Relaxed structures from a DFT study of Zr at the Σ7 (111) twist grain boundary in fcc Cu

They can include metastable forms and reference structures, such as a clean host or a free molecule. Learned potentials proposed many of the starting structures, and made any amorphous part.

A periodic cell (Cu272Zr), relaxed in r2SCAN with the first 42 atoms held:
273
Lattice="10.0342 5.7932 0 -10.0342 5.7932 0 0.9193 1.8469 27.0566" pbc="T T T"
Cu -2.649 2.04 0.041
Cu -4.966 2.892 0.038
Cu 1.723 2.892 0.038
Cu -0.711 3.716 0.015
Cu 5.978 3.716 0.015
Cu -7.898 6.226 0.034
Cu -1.209 6.226 0.034
Cu 5.481 6.226 0.034
Cu -5.994 7.833 0.041
Cu 0.696 7.833 0.041
Cu -1.621 8.685 0.038
Cu 2.634 9.509 0.015
Cu -0.296 1.278 0.087
Cu -3.052 4.601 0.088
Cu 3.637 4.601 0.088
Cu -5.489 5.315 0.107
Cu 1.201 5.315 0.107
Cu 7.89 5.315 0.107
Cu -3.64 7.071 0.087
Cu 3.049 7.071 0.087
Cu 0.293 10.394 0.088
Cu 1.228 2.668 24.914
Cu -2.705 5.989 24.91
Cu 3.984 5.988 24.91
Cu -4.551 7.746 24.891
Cu 2.138 7.746 24.891
Cu 8.828 7.746 24.891
Cu -2.117 8.461 24.914
Cu 4.572 8.461 24.914
Cu 0.64 11.782 24.91
Cu 3.565 3.552 24.982
Cu -0.69 4.374 24.962
Cu -5.063 5.232 24.956
Cu 1.626 5.232 24.956
Cu -6.964 6.836 24.963
Cu -0.274 6.836 24.963
Cu 6.415 6.836 24.963
Cu 0.22 9.345 24.982
Cu 6.91 9.345 24.982
Cu -4.034 10.167 24.962
Cu 2.655 10.167 24.962
Cu -1.718 11.024 24.956
Cu 2.633 1.782 2.115
Cu 0.248 2.632 2.102
Cu -2.137 3.432 2.104
Cu 4.553 3.43 2.106
Cu -4.519 4.263 2.126
Cu 2.169 4.257 2.125
Cu -6.94 5.094 2.107
Cu -0.245 5.096 2.106
Cu 6.442 5.093 2.116
Cu -9.318 5.939 2.126
Cu -2.624 5.943 2.126
Cu 4.067 5.937 2.126
Cu -5.02 6.748 2.128
Cu 1.67 6.746 2.129
Cu 8.357 6.747 2.131
Cu -0.71 7.578 2.118
Cu 5.979 7.575 2.115
Cu -3.093 8.424 2.112
Cu 3.597 8.421 2.103
Cu 1.207 9.224 2.103
Cu -1.177 10.055 2.135
Cu 1.19 1.517 4.161
Cu -1.189 2.335 4.176
Cu -3.571 3.157 4.171
Cu 3.117 3.152 4.178
Cu -5.966 3.99 4.163
Cu 0.723 3.991 4.176
Cu -1.658 4.82 4.158
Cu 5.022 4.809 4.178
Cu -4.052 5.646 4.176
Cu 2.635 5.629 4.168
Cu 9.32 5.643 4.189
Cu -6.449 6.468 4.171
Cu 0.247 6.469 4.18
Cu 6.931 6.467 4.184
Cu -2.14 7.307 4.181
Cu 4.548 7.299 4.171
Cu -4.528 8.125 4.179
Cu 2.16 8.124 4.167
Cu -0.226 8.95 4.184
Cu -2.621 9.783 4.188
Cu 1.672 10.607 4.168
Cu -0.244 1.23 6.24
Cu 1.674 2.878 6.235
Cu -0.71 3.712 6.235
Cu -3.071 4.54 6.2
Cu 3.59 4.519 6.239
Cu -5.486 5.365 6.217
Cu 1.204 5.358 6.24
Cu -7.9 6.21 6.197
Cu -1.179 6.197 6.236
Cu 5.498 6.185 6.244
Cu -3.573 7.018 6.244
Cu 3.105 6.988 6.201
Cu -5.965 7.835 6.243
Cu 0.731 7.847 6.246
Cu 7.406 7.846 6.245
Cu 5.025 8.668 6.215
Cu -4.055 9.495 6.249
Cu 2.63 9.5 6.215
Cu 0.244 10.328 6.247
Cu 7.886 5.363 6.253
Cu -1.662 8.676 6.25
Cu -4.48 4.26 8.223
Cu -6.958 5.122 8.222
Cu 3.571 8.339 8.224
Cu 0.237 2.606 8.301
Cu -2.129 3.426 8.299
Cu 4.543 3.409 8.312
Cu 2.152 4.243 8.303
Cu -0.224 5.084 8.301
Cu 6.455 5.08 8.312
Cu -2.598 5.915 8.289
Cu 4.062 5.881 8.291
Cu -5.012 6.721 8.317
Cu 1.676 6.722 8.302
Cu 8.359 6.742 8.313
Cu -7.412 7.575 8.295
Cu -0.7 7.568 8.308
Cu 5.967 7.57 8.318
Cu -3.102 8.39 8.312
Cu 1.213 9.22 8.32
Cu -1.188 10.044 8.314
Cu 0.703 11.717 8.291
Cu 1.194 1.51 10.357
Cu -1.156 2.307 10.39
Cu -3.496 3.08 10.386
Cu 3.096 3.173 10.386
Cu 0.72 3.974 10.378
Cu -1.65 4.788 10.361
Cu 5.035 4.755 10.365
Cu 2.618 5.609 10.365
Cu -3.967 5.666 10.359
Cu 0.225 6.428 10.381
Cu 6.942 6.442 10.387
Cu -6.434 6.562 10.377
Cu 4.536 7.185 10.36
Cu -2.121 7.317 10.362
Cu -4.525 8.118 10.394
Cu 2.066 8.064 10.397
Cu -0.248 8.935 10.392
Cu -2.624 9.768 10.387
Zr 4.067 9.77 10.396
Cu 1.594 10.642 10.359
Cu -0.752 11.421 10.369
Cu -3.063 4.473 12.408
Cu 3.646 4.484 12.42
Cu -7.863 6.216 12.375
Cu -1.197 6.225 12.393
Cu 5.513 6.206 12.394
Cu 9.763 6.944 12.416
Cu -3.612 6.963 12.417
Cu 3.07 6.957 12.41
Cu 0.285 10.271 12.426
Cu 1.63 2.861 12.466
Cu -0.692 3.713 12.463
Cu 1.218 5.331 12.472
Cu 7.912 5.326 12.482
Cu -5.966 7.847 12.507
Cu 0.704 7.834 12.506
Cu 7.414 7.828 12.505
Cu -1.719 8.658 12.474
Cu -4.03 9.507 12.47
Cu -5.45 5.369 12.586
Cu 4.99 8.61 12.582
Cu 2.614 9.499 12.581
Cu 2.631 2.409 14.615
Cu -1.737 3.258 14.605
Cu 0.69 4.08 14.577
Cu 3.028 4.976 14.641
Cu 1.177 6.581 14.609
Cu 7.882 6.583 14.609
Cu -0.724 8.187 14.619
Cu -5.092 9.068 14.607
Cu -2.657 9.876 14.59
Cu 4.038 9.872 14.632
Cu 0.275 1.646 14.65
Cu -3.659 4.967 14.65
Cu -1.237 5.68 14.674
Cu 5.46 5.699 14.683
Cu -5.504 6.618 14.667
Cu -3.087 7.443 14.657
Cu 3.609 7.445 14.663
Cu 6.003 8.187 14.689
Cu 1.571 9.039 14.68
Cu -0.31 10.755 14.651
Cu 2.117 11.473 14.672
Cu -0.264 3 16.678
Cu 2.121 3.812 16.672
Cu -2.187 4.631 16.705
Cu 4.501 4.641 16.703
Cu -6.464 5.47 16.703
Cu 0.224 5.464 16.683
Cu 6.92 5.47 16.69
Cu -4.081 6.309 16.71
Cu 2.603 6.311 16.7
Cu 9.301 6.31 16.696
Cu -8.374 7.124 16.702
Cu -1.694 7.119 16.702
Cu 4.997 7.123 16.72
Cu 0.682 7.937 16.716
Cu 7.401 7.947 16.716
Cu -6 7.965 16.71
Cu -3.617 8.797 16.683
Cu 3.075 8.792 16.704
Cu -1.224 9.599 16.68
Cu 5.468 9.604 16.701
Cu 1.158 10.433 16.718
Cu 1.173 2.718 18.748
Cu -3.13 3.538 18.766
Cu 3.556 3.545 18.763
Cu -0.738 4.367 18.753
Cu 5.951 4.371 18.755
Cu -5.036 5.198 18.764
Cu 1.651 5.196 18.75
Cu -2.65 6.021 18.761
Cu 4.037 6.024 18.762
Cu -0.265 6.844 18.764
Cu 6.431 6.85 18.763
Cu -6.949 6.851 18.763
Cu -4.562 7.685 18.756
Cu 2.126 7.681 18.761
Cu 8.825 7.681 18.76
Cu -2.176 8.509 18.751
Cu 4.515 8.509 18.765
Cu 0.212 9.33 18.763
Cu 2.606 10.164 18.766
Cu -1.689 10.99 18.754
Cu 0.696 11.819 18.761
Cu -1.695 3.263 20.82
Cu 0.698 4.097 20.816
Cu -3.604 4.92 20.826
Cu 3.083 4.922 20.823
Cu -1.219 5.741 20.822
Cu 5.471 5.744 20.819
Cu -5.521 6.58 20.82
Cu 1.167 6.577 20.817
Cu 7.858 6.579 20.817
Cu -3.13 7.404 20.812
Cu 3.559 7.403 20.816
Cu 10.253 7.405 20.814
Cu -7.434 8.234 20.821
Cu -0.745 8.232 20.821
Cu 5.946 8.232 20.826
Cu -5.041 9.057 20.819
Cu 1.647 9.056 20.824
Cu -2.647 9.891 20.817
Cu 4.042 9.891 20.823
Cu -0.259 10.713 20.823
Cu 2.126 11.538 20.823
Cu -0.246 2.999 22.866
Cu 2.135 3.829 22.893
Cu -2.164 4.631 22.892
Cu 4.525 4.632 22.888
Cu 0.216 5.477 22.881
Cu 6.906 5.478 22.881
Cu -4.092 6.307 22.87
Cu 2.597 6.307 22.87
Cu -8.385 7.116 22.873
Cu -1.697 7.115 22.87
Cu 4.993 7.115 22.873
Cu -6.01 7.96 22.886
Cu 0.679 7.959 22.886
Cu 7.37 7.96 22.887
Cu -3.592 8.792 22.866
Cu 3.098 8.792 22.868
Cu -1.209 9.622 22.892
Cu 5.48 9.623 22.894
Cu 1.181 10.425 22.892
Cu 3.561 11.272 22.882
Cu -0.747 12.101 22.867

A slab (Cu272Zr), relaxed in r2SCAN with the first 42 atoms held:
273
Lattice="10.0342 5.7932 0 -10.0342 5.7932 0 0 0 37.83" pbc="T T F"
Cu -1.196 1.985 16.758
Cu 1.238 2.7 16.771
Cu -3.12 3.577 16.845
Cu 3.57 3.576 16.845
Cu -7.377 4.401 16.824
Cu -0.688 4.401 16.824
Cu 6.002 4.401 16.824
Cu -5.055 5.263 16.818
Cu 1.634 5.263 16.818
Cu 8.324 5.262 16.818
Cu -9.389 6.02 16.764
Cu -2.7 6.02 16.764
Cu 3.989 6.02 16.764
Cu -6.956 6.858 16.823
Cu -0.267 6.858 16.823
Cu 6.422 6.858 16.823
Cu -4.541 7.778 16.758
Cu 2.148 7.778 16.758
Cu -2.107 8.493 16.771
Cu 4.583 8.493 16.771
Cu 0.225 9.37 16.845
Cu -6.488 5.548 18.933
Cu 0.201 5.548 18.933
Cu 6.891 5.547 18.933
Cu -1.233 1.346 19.019
Cu -3.642 2.269 18.954
Cu 3.047 2.269 18.954
Cu 0.613 3.101 19.006
Cu -1.733 3.868 18.957
Cu 4.956 3.868 18.957
Cu -4.057 4.72 18.957
Cu 2.633 4.72 18.957
Cu -8.827 6.426 19.011
Cu -2.138 6.426 19.011
Cu 4.552 6.426 19.011
Cu -4.577 7.139 19.019
Cu 2.112 7.139 19.019
Cu -0.297 8.062 18.954
Cu -2.732 8.894 19.006
Cu 3.957 8.894 19.006
Cu 1.612 9.661 18.957
Cu -0.712 10.513 18.957
Cu 0.216 1.639 6.509
Cu -4.085 2.467 6.51
Cu 2.605 2.467 6.51
Cu -1.696 3.294 6.511
Cu 4.994 3.294 6.511
Cu -5.996 4.122 6.51
Cu 0.694 4.122 6.511
Cu -3.607 4.949 6.51
Cu 3.083 4.949 6.51
Cu -7.907 5.777 6.511
Cu -1.217 5.777 6.511
Cu 5.472 5.777 6.511
Cu -5.518 6.605 6.511
Cu 1.171 6.605 6.511
Cu 7.861 6.605 6.511
Cu -3.129 7.432 6.51
Cu 3.561 7.432 6.509
Cu -0.74 8.26 6.511
Cu 1.649 9.087 6.51
Cu -2.651 9.915 6.511
Cu -0.262 10.742 6.511
Cu -0.74 0.534 8.552
Cu 1.649 1.361 8.552
Cu -2.652 2.189 8.554
Cu -0.262 3.016 8.552
Cu -4.562 3.844 8.553
Cu 2.127 3.844 8.554
Cu -2.174 4.671 8.554
Cu 4.516 4.671 8.554
Cu -6.474 5.499 8.554
Cu 0.216 5.499 8.555
Cu 6.905 5.499 8.554
Cu -4.085 6.327 8.552
Cu 2.605 6.327 8.552
Cu -1.696 7.155 8.553
Cu 4.994 7.155 8.552
Cu -5.997 7.982 8.554
Cu 0.693 7.982 8.554
Cu -3.607 8.81 8.552
Cu 3.082 8.81 8.552
Cu -1.218 9.638 8.554
Cu 1.171 10.464 8.554
Cu -1.216 1.911 10.608
Cu 1.174 2.74 10.608
Cu -3.127 3.566 10.612
Cu 3.562 3.566 10.612
Cu -7.427 4.393 10.611
Cu -0.737 4.393 10.611
Cu 5.952 4.393 10.611
Cu -5.038 5.223 10.61
Cu 1.652 5.223 10.611
Cu 8.342 5.223 10.611
Cu -9.338 6.048 10.608
Cu -2.649 6.048 10.609
Cu 4.041 6.049 10.608
Cu -6.951 6.877 10.611
Cu -0.262 6.877 10.611
Cu 6.428 6.877 10.611
Cu -4.561 7.704 10.608
Cu 2.129 7.704 10.608
Cu -2.171 8.533 10.609
Cu 4.518 8.533 10.608
Cu 0.218 9.36 10.612
Cu 0.221 1.64 12.666
Cu -4.082 2.47 12.677
Cu 2.607 2.47 12.677
Cu -1.691 3.292 12.676
Cu 4.999 3.292 12.676
Cu -5.986 4.126 12.673
Cu 0.703 4.126 12.673
Cu -3.599 4.951 12.676
Cu 3.091 4.951 12.676
Cu -7.902 5.774 12.673
Cu -1.213 5.774 12.673
Cu 5.477 5.774 12.673
Cu -5.517 6.609 12.672
Cu 1.172 6.609 12.672
Cu 7.862 6.609 12.672
Cu -3.124 7.434 12.666
Cu 3.566 7.434 12.666
Cu -0.737 8.264 12.677
Cu 1.654 9.086 12.675
Cu -2.641 9.92 12.672
Cu -0.254 10.744 12.676
Cu -0.742 0.544 14.724
Cu 1.656 1.351 14.726
Cu -2.657 2.194 14.746
Cu -0.239 3.026 14.724
Cu -4.546 3.859 14.749
Cu 2.144 3.859 14.749
Cu -2.158 4.66 14.746
Cu 4.532 4.66 14.746
Cu -6.466 5.504 14.738
Cu 0.223 5.504 14.738
Cu 6.913 5.504 14.738
Cu -4.086 6.337 14.723
Cu 2.603 6.337 14.723
Cu -1.689 7.145 14.726
Cu 5.001 7.144 14.726
Cu -6.002 7.988 14.745
Cu 0.687 7.988 14.745
Cu -3.584 8.82 14.724
Cu 3.105 8.819 14.724
Cu -1.201 9.652 14.748
Cu 1.187 10.453 14.746
Cu -3.145 3.612 21.04
Cu 3.544 3.611 21.042
Cu -5.528 4.454 21.031
Cu 1.161 4.453 21.032
Cu -7.915 5.258 21.031
Cu -1.226 5.257 21.03
Cu 5.463 5.258 21.031
Cu -6.029 6.922 21.035
Cu 0.662 6.921 21.033
Cu 7.35 6.921 21.033
Cu 0.199 9.405 21.039
Cu -2.184 10.247 21.031
Cu -0.267 0.298 21.054
Cu 1.631 1.973 21.055
Cu -0.767 2.779 21.053
Cu -3.612 6.09 21.054
Cu 3.079 6.09 21.054
Cu -1.715 7.766 21.051
Cu 4.975 7.767 21.052
Cu -4.112 8.573 21.053
Cu 2.578 8.573 21.053
Cu 0.197 1.679 23.115
Cu -2.197 2.501 23.107
Cu -4.579 3.339 23.107
Cu 2.109 3.337 23.112
Cu -6.966 4.161 23.105
Cu -0.278 4.158 23.105
Cu 6.41 4.161 23.105
Cu -2.665 4.985 23.107
Cu 4.025 4.985 23.108
Cu -5.06 5.818 23.105
Cu 1.631 5.817 23.104
Cu 8.319 5.818 23.104
Cu -7.451 6.642 23.108
Cu -0.761 6.641 23.1
Cu 5.927 6.643 23.103
Cu -3.149 7.471 23.113
Cu 3.542 7.471 23.113
Cu -5.541 8.296 23.111
Cu 1.149 8.296 23.104
Cu -1.236 9.131 23.104
Cu 0.68 10.781 23.107
Cu -1.238 1.398 25.174
Cu -3.628 2.226 25.173
Cu 3.062 2.226 25.181
Cu 0.674 3.054 25.178
Cu -1.715 3.878 25.173
Cu 4.974 3.881 25.176
Cu -4.103 4.71 25.173
Cu 2.587 4.71 25.176
Cu -6.493 5.537 25.174
Cu 0.195 5.536 25.165
Cu 6.884 5.539 25.171
Cu -8.883 6.365 25.178
Cu -2.193 6.365 25.172
Cu 4.496 6.364 25.174
Cu -4.584 7.19 25.178
Cu 2.105 7.192 25.172
Cu -0.284 8.019 25.165
Cu -2.671 8.848 25.169
Cu 4.021 8.848 25.174
Cu 1.631 9.673 25.167
Cu -0.759 10.503 25.17
Cu -0.284 0.293 27.241
Cu -0.762 2.776 27.24
Cu -3.154 3.602 27.24
Cu 3.537 3.601 27.249
Cu -5.542 4.431 27.239
Cu 1.151 4.429 27.235
Cu -7.929 5.261 27.235
Cu -1.243 5.259 27.231
Cu 5.449 5.257 27.239
Cu -3.631 6.086 27.24
Cu 3.06 6.085 27.241
Cu -6.022 6.914 27.249
Cu 0.666 6.912 27.232
Cu 7.361 6.916 27.24
Cu -1.718 7.745 27.233
Cu 4.973 7.739 27.241
Cu -4.111 8.568 27.236
Cu 2.583 8.565 27.232
Cu 0.195 9.393 27.231
Cu -2.194 10.226 27.231
Cu 1.628 1.948 27.251
Cu 0.195 1.666 29.304
Cu -2.193 2.499 29.3
Cu -4.589 3.322 29.3
Cu 2.112 3.313 29.339
Cu -6.979 4.144 29.284
Cu 6.414 4.147 29.283
Cu -0.288 4.159 29.283
Cu -2.676 4.981 29.3
Cu 4.014 4.976 29.302
Cu -5.063 5.807 29.303
Cu 1.619 5.809 29.284
Cu 8.32 5.806 29.301
Cu -7.447 6.644 29.34
Cu -0.766 6.635 29.293
Cu 5.93 6.628 29.3
Cu -3.144 7.465 29.285
Cu 3.537 7.456 29.301
Cu -5.553 8.286 29.339
Cu 1.149 8.284 29.293
Cu -1.236 9.117 29.292
Cu 0.672 10.762 29.284
Cu -3.628 2.217 31.341
Cu 0.593 3.077 31.346
Cu -1.749 3.884 31.343
Cu 5.04 3.925 31.347
Cu 2.58 4.787 31.347
Cu -6.482 5.445 31.349
Cu 0.201 5.534 31.342
Cu 6.91 5.549 31.343
Cu -8.957 6.311 31.347
Cu -2.16 6.345 31.342
Cu -4.508 7.143 31.346
Cu 2.098 7.218 31.341
Cu -0.283 8.01 31.339
Cu -2.67 8.829 31.342
Cu 4.023 8.805 31.343
Cu 1.619 9.67 31.342
Cu -0.787 10.469 31.341
Cu -1.245 1.398 31.358
Cu -4.11 4.691 31.358
Cu 4.505 6.356 31.358
Zr 3.061 2.219 31.777

A slab (Cu272Zr), relaxed in r2SCAN with the first 42 atoms held:
273
Lattice="10.0342 5.7932 0 -10.0342 5.7932 0 0 0 37.83" pbc="T T F"
Cu -1.196 1.985 16.758
Cu 1.238 2.7 16.771
Cu -3.12 3.577 16.845
Cu 3.57 3.576 16.845
Cu -7.377 4.401 16.824
Cu -0.688 4.401 16.824
Cu 6.002 4.401 16.824
Cu -5.055 5.263 16.818
Cu 1.634 5.263 16.818
Cu 8.324 5.262 16.818
Cu -9.389 6.02 16.764
Cu -2.7 6.02 16.764
Cu 3.989 6.02 16.764
Cu -6.956 6.858 16.823
Cu -0.267 6.858 16.823
Cu 6.422 6.858 16.823
Cu -4.541 7.778 16.758
Cu 2.148 7.778 16.758
Cu -2.107 8.493 16.771
Cu 4.583 8.493 16.771
Cu 0.225 9.37 16.845
Cu -6.488 5.548 18.933
Cu 0.201 5.548 18.933
Cu 6.891 5.547 18.933
Cu -1.233 1.346 19.019
Cu -3.642 2.269 18.954
Cu 3.047 2.269 18.954
Cu 0.613 3.101 19.006
Cu -1.733 3.868 18.957
Cu 4.956 3.868 18.957
Cu -4.057 4.72 18.957
Cu 2.633 4.72 18.957
Cu -8.827 6.426 19.011
Cu -2.138 6.426 19.011
Cu 4.552 6.426 19.011
Cu -4.577 7.139 19.019
Cu 2.112 7.139 19.019
Cu -0.297 8.062 18.954
Cu -2.732 8.894 19.006
Cu 3.957 8.894 19.006
Cu 1.612 9.661 18.957
Cu -0.712 10.513 18.957
Cu 0.216 1.639 6.509
Cu -4.085 2.467 6.51
Cu 2.605 2.467 6.51
Cu -1.696 3.294 6.51
Cu 4.994 3.294 6.51
Cu -5.996 4.122 6.51
Cu 0.693 4.122 6.51
Cu -3.607 4.949 6.51
Cu 3.083 4.949 6.51
Cu -7.907 5.777 6.511
Cu -1.218 5.777 6.51
Cu 5.472 5.777 6.511
Cu -5.518 6.605 6.51
Cu 1.171 6.605 6.51
Cu 7.861 6.604 6.51
Cu -3.129 7.432 6.508
Cu 3.561 7.432 6.509
Cu -0.74 8.26 6.51
Cu 1.649 9.088 6.51
Cu -2.651 9.915 6.51
Cu -0.262 10.742 6.51
Cu -0.74 0.534 8.552
Cu 1.649 1.362 8.552
Cu -2.652 2.189 8.553
Cu -0.263 3.016 8.552
Cu -4.562 3.845 8.553
Cu 2.127 3.845 8.553
Cu -2.174 4.671 8.553
Cu 4.516 4.671 8.554
Cu -6.474 5.5 8.554
Cu 0.215 5.5 8.554
Cu 6.905 5.5 8.554
Cu -4.085 6.327 8.552
Cu 2.604 6.327 8.552
Cu -1.696 7.155 8.552
Cu 4.993 7.155 8.552
Cu -5.997 7.983 8.553
Cu 0.692 7.982 8.553
Cu -3.607 8.81 8.552
Cu 3.082 8.81 8.552
Cu -1.218 9.638 8.553
Cu 1.171 10.465 8.554
Cu -1.216 1.911 10.608
Cu 1.174 2.74 10.609
Cu -3.127 3.566 10.612
Cu 3.562 3.567 10.612
Cu -7.427 4.393 10.611
Cu -0.737 4.393 10.61
Cu 5.952 4.393 10.611
Cu -5.038 5.223 10.61
Cu 1.652 5.223 10.61
Cu 8.341 5.223 10.61
Cu -9.338 6.049 10.608
Cu -2.649 6.049 10.608
Cu 4.041 6.049 10.608
Cu -6.951 6.877 10.61
Cu -0.262 6.877 10.61
Cu 6.428 6.877 10.61
Cu -4.561 7.705 10.608
Cu 2.128 7.705 10.608
Cu -2.171 8.533 10.608
Cu 4.518 8.533 10.609
Cu 0.218 9.36 10.612
Cu 0.221 1.641 12.666
Cu -4.082 2.47 12.677
Cu 2.608 2.47 12.677
Cu -1.691 3.293 12.675
Cu 4.999 3.293 12.676
Cu -5.986 4.126 12.673
Cu 0.703 4.127 12.672
Cu -3.599 4.951 12.676
Cu 3.09 4.952 12.676
Cu -7.902 5.774 12.672
Cu -1.213 5.774 12.672
Cu 5.476 5.774 12.673
Cu -5.517 6.609 12.672
Cu 1.172 6.609 12.672
Cu 7.861 6.609 12.673
Cu -3.124 7.434 12.666
Cu 3.565 7.434 12.666
Cu -0.737 8.264 12.677
Cu 1.654 9.086 12.676
Cu -2.641 9.919 12.672
Cu -0.255 10.745 12.676
Cu -0.742 0.544 14.724
Cu 1.656 1.351 14.726
Cu -2.657 2.195 14.746
Cu -0.24 3.027 14.724
Cu -4.546 3.859 14.749
Cu 2.143 3.859 14.748
Cu -2.158 4.66 14.745
Cu 4.531 4.661 14.746
Cu -6.467 5.504 14.738
Cu 0.222 5.504 14.738
Cu 6.912 5.504 14.738
Cu -4.087 6.337 14.724
Cu 2.602 6.337 14.724
Cu -1.689 7.144 14.726
Cu 5.001 7.145 14.726
Cu -6.002 7.987 14.746
Cu 0.687 7.987 14.745
Cu -3.584 8.82 14.724
Cu 3.105 8.82 14.724
Cu -1.201 9.652 14.749
Cu 1.187 10.454 14.745
Cu -3.146 3.608 21.037
Cu 3.543 3.61 21.043
Cu -5.526 4.455 21.028
Cu 1.162 4.453 21.034
Cu -7.917 5.259 21.031
Cu -1.225 5.257 21.031
Cu 5.462 5.256 21.031
Cu -6.029 6.921 21.034
Cu 0.661 6.921 21.035
Cu 7.35 6.919 21.035
Cu 4.973 7.768 21.05
Cu 0.199 9.405 21.041
Cu -2.184 10.246 21.032
Cu -0.267 0.296 21.055
Cu 1.63 1.973 21.055
Cu -0.767 2.778 21.053
Cu -3.61 6.091 21.055
Cu 3.078 6.09 21.055
Cu -1.714 7.766 21.053
Cu -4.112 8.572 21.053
Cu 2.576 8.572 21.054
Cu 0.197 1.677 23.117
Cu -2.196 2.5 23.108
Cu -4.581 3.338 23.106
Cu 2.108 3.337 23.114
Cu -6.963 4.164 23.094
Cu -0.277 4.158 23.106
Cu 6.411 4.159 23.104
Cu -2.664 4.979 23.098
Cu 4.022 4.984 23.111
Cu -5.058 5.819 23.106
Cu 1.629 5.818 23.109
Cu 8.319 5.817 23.106
Cu -7.451 6.643 23.107
Cu -0.76 6.641 23.105
Cu 5.922 6.643 23.095
Cu -3.147 7.471 23.115
Cu 3.539 7.472 23.115
Cu -5.541 8.296 23.111
Cu 1.147 8.296 23.109
Cu -1.236 9.131 23.111
Cu 0.678 10.779 23.108
Cu -1.237 1.392 25.18
Cu -3.63 2.224 25.167
Cu 3.063 2.228 25.179
Cu 0.675 3.051 25.181
Cu -1.712 3.873 25.171
Cu 4.976 3.881 25.179
Cu -4.102 4.708 25.168
Cu 2.583 4.71 25.18
Cu -6.49 5.542 25.17
Cu 0.194 5.536 25.177
Cu 6.877 5.544 25.155
Cu -8.882 6.361 25.18
Cu -2.196 6.351 25.159
Cu 4.49 6.364 25.173
Cu -4.579 7.195 25.181
Cu 2.101 7.192 25.18
Cu -0.284 8.017 25.176
Cu -2.671 8.848 25.179
Cu 4.018 8.85 25.17
Cu 1.641 9.677 25.156
Cu -0.758 10.502 25.177
Cu 1.629 1.945 27.246
Cu -0.763 2.765 27.244
Cu -3.155 3.6 27.231
Cu 3.537 3.605 27.245
Cu -5.538 4.429 27.232
Cu 1.145 4.428 27.246
Cu -1.245 5.241 27.235
Cu -7.914 5.26 27.235
Cu 5.436 5.269 27.236
Cu -3.634 6.074 27.235
Cu 3.052 6.089 27.245
Cu -6.012 6.917 27.244
Cu 7.352 6.921 27.234
Cu -1.728 7.716 27.231
Cu 4.97 7.744 27.233
Cu 2.593 8.57 27.235
Cu 0.217 9.399 27.228
Cu -2.214 10.242 27.23
Cu -0.285 0.283 27.257
Cu 0.662 6.916 27.257
Cu -4.101 8.572 27.259
Cu 0.209 1.674 29.315
Cu -2.204 2.537 29.3
Cu -4.586 3.323 29.296
Cu 2.104 3.321 29.316
Cu -6.972 4.136 29.303
Cu -0.276 4.111 29.309
Cu 6.319 4.186 29.314
Cu -2.687 4.982 29.303
Cu 3.978 4.989 29.308
Cu -5.097 5.778 29.302
Cu 1.625 5.785 29.315
Cu 8.324 5.902 29.313
Cu -0.75 6.539 29.314
Cu 5.937 6.641 29.303
Cu -7.423 6.66 29.309
Cu -3.24 7.421 29.316
Cu 3.578 7.444 29.302
Cu 1.228 8.23 29.314
Cu -5.555 8.298 29.315
Cu 0.746 10.828 29.312
Zr -1.239 9.116 29.551
Cu -3.624 2.218 31.345
Cu -4.11 4.703 31.346
Cu 6.907 5.503 31.341
Cu -2.186 6.387 31.341
Cu 4.015 8.833 31.346
Cu 1.595 9.657 31.34
Cu -1.233 1.419 31.363
Cu 3.054 2.215 31.374
Cu 0.673 3.051 31.374
Cu -1.721 3.887 31.353
Cu 4.952 3.867 31.367
Cu 2.589 4.694 31.373
Cu -6.506 5.518 31.354
Cu 0.209 5.51 31.366
Cu 4.509 6.35 31.353
Cu -8.878 6.376 31.366
Cu -4.613 7.173 31.364
Cu 2.128 7.161 31.363
Cu -0.243 7.965 31.665
Cu -2.73 8.826 31.666
Cu -0.744 10.55 31.667
